{"compound": "As2 K2 Ni1", "space_group": "Cmcm", "system": "holes", "method": "HSE06 + spin-orbit coupling", "Seebeck coefficient at 300 K and a carrier concentration of 1e+18 cm⁻³ [uV/K]": 704, "Seebeck coefficient at 300 K and a carrier concentration of 1e+19 cm⁻³ [uV/K]": 506, "Seebeck coefficient at 300 K and a carrier concentration of 1e+20 cm⁻³ [uV/K]": 306, "Seebeck coefficient at 300 K and a carrier concentration of 1e+21 cm⁻³ [uV/K]": 93}